{"compound": "IrHfAs", "space_group": "F-43m", "system": "on the lattice of TiIrAs", "method": "PBE0", "calculated direct band gap [eV]": 1.667}